Calculated properties

Task: estimate the r²SCAN with spin-orbit coupling result for MgHg$_{3}$Te$_{4}$ (I-42m).
Answer: linear-in-k spin-splitting parameter of the conduction band edge from r²SCAN 0.11 eV Å, relative weight of the Rashba component in the r2SCAN conduction-band-edge spin texture 0.00 %, uniaxial spin fraction at the CB edge (r2SCAN) 50 %, overall uniaxial spin fraction at the conduction band minimum in r²SCAN 50 % and ΔE$_{valley}$ (VBM, r2SCAN) 0.000 meV